When interstitial arsenic (As_i) in elemental silicon-I is calculated with DD-RSH-CAM (remark: a lower state may be missing; this method missed its lab check on levels), the emission FWHM at 300 K for electron capture in charge state +1 is 0.23 eV. We ran r²SCAN-D4//ωB97X-D3(BJ) on the gas-phase dissociative electron attachment e⁻ + SiF3(dmp) → SiF3⁻ + dmp (dmp: 3-dimethylaminopropyl) (remark: not checked against measurements) and found that its reaction threshold energy from thermochemistry at 0 K is 1.91 eV. We ran HSE06 ΔSCF on r²SCAN+rVV10 geometries on a surface Al atom (bonded to H and 3 O; 0.3 Å above the adsorbate-free surface's top heavy atom) beside intact adsorbed trisilylamine on bare (0001) surface of α-Al2O3 (adsorbed at a surface density of 0.73 × 10¹⁴ per cm²) (remark: its lab check passed, but had no case like this; at best metastable, as a reacted form is lower) and found that its Al 2p3/2 binding energy shift relative to the substrate peak is -0.34 eV. We ran RPBE//r²SCAN+rVV10 on the reaction Si2H6(g) → Si2H5* + H* (dissociative adsorption) at the two atoms of one dimer (bare Ge and bare Ge) on 2×1-reconstructed clean Ge(001) surface at −1.5% biaxial in-plane strain (surface supercell of 2.48 nm²) (remark: not checked against measurements) and found that its adsorption energy before reaction, E(adsorbed) − E(separated) is 0.43 eV and its reaction energy ΔE, separated reactants → product is -0.68 eV. When the gas-phase reaction [In(OtBu)3]2 → 2 In(OtBu)3 is calculated with ωB97M-V//PBE0-D3(BJ) (remark: not checked against measurements), the dissociation enthalpy (T = 298 K) is 248.1 kJ mol⁻¹, the Gibbs free energy change of the reaction at 298 K and 1 bar is 181 kJ mol⁻¹, the Gibbs free energy change of the reaction at 500 K and 1 bar is 135 kJ mol⁻¹ and the Gibbs free energy change of the reaction at 700 K and 1 bar is 89 kJ mol⁻¹. We ran optB88-vdW//rev-vdW-DF2 on the reaction IrO(cod)* → IrO* + cod* on Ir(111) (cod: 1,5-cyclooctadiene) (remark: this method puts whole depositions too far uphill) and found that its ΔE_rxn (species adsorbed separately) is 0.20 eV. We ran LAK on r²SCAN geometries on InGaZnO4:F (R3m, 2.78% substitution on the O site, [F] = 1.4×10²¹ cm⁻³) (crystal with Ga and Zn in separate layers, periodic array of neutral dopants, site beside 1 Ga and 3 Zn, at the undoped r2SCAN lattice, site symmetry m, no spin-orbit coupling) (remark: the same calculation in HSE06 missed its lab check; another form is close in energy, and other methods may prefer it) and found that its BM shift (undoped host, RBA, same electron density n) is 1.323 eV, its m*_opt (undoped host, rigid bands, same electron concentration) is 0.466 mₑ and its unscreened plasma energy E_p for an equal density of conduction electrons in the frozen band structure of the undoped crystal is 2.01 eV. We ran DFT (PBEsol) on the (43-72) twin boundary in ruthenium with the hexagonal close-packed structure (remark: the same calculation in r2SCAN missed its lab check) and found that its interfacial energy of the grain boundary is 2.240 J/m².